Computed values

Q: What does LAK on r2SCAN geometries give for an O atom (neighbours Zn at 1.96 Å (which has 4 O), Zn at 1.97 Å (3 O), In at 2.19 Å (6 O), In at 2.41 Å (6 O); 3.52 Å from the defect) at an O vacancy (charge +1; the missing O was bonded to 1 In and 2 Zn; nearest metals Zn at 1.8 Å, In at 2.1 Å, Zn at 2.5 Å, In at 3.5 Å and In at 3.5 Å) in amorphous InZnO_x (In/Zn = 2/1) (remark: a learned potential made the glass; this form is never the stable one in HSE06)?
A: The net s spin on the atom (in its PAW sphere) is 0.004 electrons and the net p spin on the atom (in its PAW sphere) is 0.052 electrons.

Task: estimate the HSE06 result for Cl on O's site in amorphous Ga2O3 (at an O site originally bonded to Ga at 1.86 Å, Ga at 1.86 Å, Ga at 1.91 Å) (remark: a learned potential made the glass; not checked against measurements; one site in one model; the ion has left its site, so it's more like an interstitial near a neutral vacancy; includes a lasting rearrangement of the glass).
Answer: transition level below conduction band (+1/-1) -0.04 eV

Q: What does r2SCAN give for non-polar orthorhombic Hf$_{0.5}$Zr$_{0.5}$O$_{2}$ (space group Pbcn) doped with 3.12 cat.% Ti (relaxed lattice parameters and positions (zero stress), one Zr$_{16}$Hf$_{15}$TiO$_{64}$ SQS, no configurational averaging) (remark: not checked against measurements)?
A: The energy relative to the polar Pca21 phase is 37.7 meV per formula unit.

Q: What does HSE06 give for a substitutional Br impurity at the O site in rutile TiO$_{2}$ in P4$_{2}$/mnm (remark: a further charge may be stable; this method missed its lab check)?
A: The highest stable charge is 1 e and the lowest stable charge is 0.00 e.

Q: What does PBEsol ΔSCF on r2SCAN+rVV10 geometries give for an O atom (in C6H18HfN3O3; bonded to 2 O) of the adsorbed product of the step O-Hf(NMe2)3* + O3 → O-Hf(NMe2)2(NMeCH2-OOOH)* (earlier: Hf(NMe2)4 binds at O-H and loses NMe2 as HNMe2) on hydroxylated ($\bar{1}$11) face of monoclinic-phase HfO$_{2}$ bearing 2.3 terminal and 2.3 bridging OH groups per square nanometer (areal coverage of 0.76 per square nanometer) (remark: its lab check passed, but had no case like this; the product may have lower forms; less sure, as electrons probably drifted into a level that the hole pulls down)?
A: The core-level O 1s binding energy (from the vacuum level of the adsorbate-free surface, calibrated to one measured line) is 539.34 eV and the core-level O 1s binding-energy shift (relative to the substrate's own line) is 3.99 eV.

Task: estimate the PBEsol result for antipolar Pbca ZrO$_{2}$ co-doped with 6.25% Ga and 6.25% Sc on the cation sublattice and charge-compensated by 3.12% vacancies on the O sublattice (relaxed lattice parameters and positions (zero stress), one Zr$_{28}$Ga$_{2}$Sc$_{2}$O$_{62}$ SQS, no configurational averaging) (remark: not checked against measurements; the polar phase is strongly distorted).
Answer: energy relative to the polar Pca21 phase -0.3 meV per formula unit

Q: What does ωB97M-V//ωB97X-D3(BJ) give for the gas-phase dissociative electron attachment e⁻ + Ir(thd) → Ir⁻ + thd (thd: 2,2,6,6-tetramethyl-3,5-heptanedionato) (remark: not checked against measurements)?
A: The thermochemical threshold energy at 0 K is 1.81 eV.

Task: estimate the optB88-vdW//r2SCAN+rVV10 result for the reaction O-H* + SiH3(nBu) → O-SiH2(nBu)* + H2 (SiH3(nBu) = butylsilane) on amorphous SiO$_{2}$ with a methylated surface, used as a model of SiOCH, having 2.8 Si-CH$_{3}$ and 1.4 OH per square nanometer (1.45 nm² surface unit cell) (remark: r2SCAN+rVV10 missed its lab check on barriers; one patch of a glass that a learned potential made; the slab may have a lower form).
Answer: activation barrier (from the adsorbed state) 1.64 eV and transition-state energy (relative to the separated reactants) 0.81 eV

Task: estimate the r2SCAN result for N_O in amorphous In-Ga-Zn-O (In:Ga:Zn = 5:1:6) (site: O, original bond lengths: O–Zn 2.02 and 2.03 Å, O–In 2.17 and 2.19 Å) (remark: a learned potential made the glass; not checked against measurements, and a related check on crystals missed; one site in one model; in a larger cell the conduction band may take its electrons).
Answer: reaction energy of filling the O vacancy (negative if favourable) (from ½N2, charge 0 when empty and -1 when filled, Fermi level at the conduction band minimum) 1.23 eV and reaction energy of filling the O vacancy (negative if favourable) (from ½N2, charge +2 when empty and -1 when filled, Fermi level at the conduction band minimum) 2.06 eV

Task: estimate the r2SCAN-D4//ωB97X-D3(BJ) result for the gas-phase EI fragmentation IrCl₃Br + e⁻ → [IrCl₂Br]⁺ + Cl + 2e⁻ (remark: not checked against measurements; a ground state's spin is unsure).
Answer: thermochemical threshold energy at 0 K 11.72 eV

Q: What does r2SCAN-D4/SMD//B3LYP-D4 give for HF-assisted hydrolysis of the Si–Ge bond in the SiGe cluster model Si(GeH$_{3}$)(OH)$_{2}$-GeH$_{3}$ in aqueous solution (3 additional explicit water molecules, 1 M etchant, direct pathway without adduct formation) (remark: this method missed its lab check; the change with temperature is unreliable; ωB97M-V's barriers for Ge and SiGe are far above those from measured etch rates)?
A: The log10 of the Eyring rate per bond in s⁻¹ (80 °C, 1 mol/L of etchant) is 0.3.

Task: estimate the DD-r2SCAN result for a substitutional F impurity at the O site paired with a substitutional F impurity at the O site in cubic Y$_{2}$O$_{3}$ in Ia$\bar{3}$ (most stable geometry for each charge state) (remark: the supercell may bias an open shell's anisotropy; not checked against measurements).
Answer: slope of the formation energy with tensile biaxial strain in the (001) plane (charge -1, Fermi level at the valence band top, minimum over orientations) -111 meV/%, slope of the formation energy with tensile biaxial strain in the (001) plane (charge -1, Fermi level at the valence band top, maximum over orientations) -74 meV/%, slope of the formation energy with tensile strain under uniaxial stress along [110] (charge -1, Fermi level at the valence band top, minimum over orientations) -52 meV/% and slope of the formation energy with tensile strain under uniaxial stress along [110] (charge -1, Fermi level at the valence band top, maximum over orientations) -20 meV/%

Q: What does rev-vdW-DF2 give for BH$_{3}$* dissociation into BH$_{2}$* + H* on the Ru(0001) surface at an acac coverage of 2.5 nm⁻² (1.59 nm² cell, acac: acetylacetonate) (remark: this method missed its lab check on clean surfaces' barriers; any barrier to entering the layer is left out; the top lies below the separated reactants or products)?
A: The energy of the transition state relative to the gas-phase reactant is -2.62 eV.

Task: estimate the PBEsol ΔSCF on r2SCAN geometries result for a substitutional Te impurity at the O site in bixbyite In$_{2}$O$_{3}$ (charge +2, atom: Te with 1 O at 1.97 Å and 5 In at 2.60 to 3.33 Å, part of the defect) (remark: such values missed their lab check, which had only other elements).
Answer: core-level Te 3d binding-energy shift (relative to Te on O's site at charge 0) 2.06 eV

Q: What does HSE06 ΔSCF on r2SCAN geometries give for a Zn atom (neighbours O at 1.89, 1.92 and 1.94 Å; H at 1.75 Å; nearest metal Ga at 2.92 Å; 1.75 Å from the defect) at an O vacancy holding one H (charge +1; as H on metal; the missing O was bonded to 2 In and 2 Zn; nearest metals Zn at 1.9 Å, In at 2.1 Å, In at 2.5 Å, Zn at 3.0 Å and Ga at 3.4 Å) in amorphous InGaZnO_x (In/Ga/Zn molar ratio 1/1/2) (remark: not checked against measurements; a learned potential made the glass; without the cell's charged background, about 0.2 eV higher per unit of positive charge)?
A: The core-level Zn 2p binding-energy shift (relative to its element's mean in the defect-free film) is -0.30 eV.

Q: What does HISS give for oxygen vacancy in amorphous mixed In–Ga oxide, metal ratio In:Ga = 1:2 (180-atom supercell, sample 4, E$_{F}$ at the CBM, referenced to ½O$_{2}$) (remark: a learned potential made the glass; not checked against measurements; corrected for the glass's own relaxation)?
A: The formation energy at the most stable site (charge +2) is 3.49 eV.

Q: What does r2SCAN on r2SCAN+rVV10 geometries give for an N atom (bonded to 2 C and Si, and to W of the surface; one of 2 alike) of intact adsorbed SiMe2(NMe2)2 on adsorbate-free W (110) facet (areal coverage of 0.88 per square nanometer) (remark: at best metastable, as a reacted form is lower)?
A: The Bader charge of N (ground state) is -1.48 e, the Bader charge of N (with the core hole, counting its charge) is -1.33 e and the adsorbate's gain of Bader electrons with the core hole (which overstates the charge transfer) is 0.45.

Q: What does r2SCAN give for a substitutional S impurity at the N site in β-Si$_{3}$N$_{4}$ (most stable geometry for each charge state) (remark: a doubtful state; not checked against measurements)?
A: The transition level above valence band (+1/-1) is 3.28 eV, the pressure coefficient of the transition level's height above the valence band (+1/-1) is -4 meV/GPa and the pressure coefficient of the transition level's depth below the conduction band (+1/-1) is 19 meV/GPa.

Q: What does r2SCAN give for a Ga atom (bonded to 5 O; 3.84 Å from the defect) at an O vacancy (charge +2; the missing O was bonded to 4 In; nearest metals In at 2.1 Å, In at 2.5 Å, In at 2.6 Å, In at 2.7 Å and Zn at 3.6 Å) in amorphous In-Ga-Zn oxide (In:Ga:Zn = 2:1:1) (remark: such values missed their lab check; a learned potential made the glass)?
A: The quadrupole coupling C_Q of ⁷¹Ga is -13.0 MHz and the field-gradient asymmetry η is 0.51.

Q: What does LAK on r2SCAN geometries give for an O atom (bonded to 1 Ga and 2 Zn; to 1 Ga and 3 Zn without the defect; 2.98 Å from the defect) at interstitial H (charge +1; as a hydroxyl; nearest metals Zn at 2.4 Å, Ga at 2.5 Å, Zn at 2.6 Å, Zn at 2.8 Å and Zn at 2.9 Å) in amorphous InGaZnO_x (In/Ga/Zn molar ratio 1/3/6) (remark: such values missed their lab check; a learned potential made the glass)?
A: The quadrupole coupling C_Q of ¹⁷O is 3.55 MHz.

Task: estimate the ωB97M-V//r2SCAN+rVV10 result for the reaction PH3(g) + Cl* → PH2* + HCl(g) (exchange with a surface group; the two bonds swap partners) at a surface Ge atom next to Si on Si(001) surface with a 2×1 surface unit cell and Cl termination (surface cell area 2.36 nm²) (remark: not checked against measurements).
Answer: adsorption energy before reaction (negative if bound) -0.15 eV, reaction energy (from the separated reactants to the separated products) 0.16 eV and reaction energy (from the separated reactants to the adsorbed products, before desorption) 0.40 eV

Task: estimate the HSE06 + transition-state theory with r2SCAN prefactors result for low-density amorphous InGaZnO$_{4}$ (5.53 g/cm³) with an O vacancy (average of all samples) (remark: a learned potential made the glass; not checked against measurements).
Answer: log10 of the defect's diffusivity in cm²/s (at 100 °C, Fermi level at the conduction band minimum, with trapping at charge 0) -21.7, log10 of the defect's diffusivity in cm²/s (at 200 °C, Fermi level at the conduction band minimum, with trapping at charge 0) -17.4, log10 of the defect's diffusivity in cm²/s (at 300 °C, Fermi level at the conduction band minimum, with trapping at charge 0) -14.6 and log10 of the defect's diffusivity in cm²/s (at 400 °C, Fermi level at the conduction band minimum, with trapping at charge 0) -12.7

Task: estimate the PBEsol result for polar orthorhombic ZrO$_{2}$ (space group 29) with cation-site Ca at 3.12% and compensating O vacancies on 1.56% of the O sublattice (Zr$_{31}$CaO$_{63}$ SQS (one configuration), (001) film, in-plane strain -3% biaxial, single domain, long axis labelled 1, polarization axis labelled 3 with its sense taken from the fluorite parent) (remark: not checked against measurements; functionals disagree widely).
Answer: piezoelectric constant d33,f of a clamped film (along its normal) -1.06 pm/V

Q: What does r2SCAN+rVV10//rev-vdW-DF2 give for the reaction AlH(Cp)* → Al(Cp)* + H* on Al-terminated γ-TiAl(110) (remark: this method puts whole depositions too far uphill; the slab's lower magnetic state isn't used)?
A: The reaction energy (each species adsorbed separately) is -0.56 eV.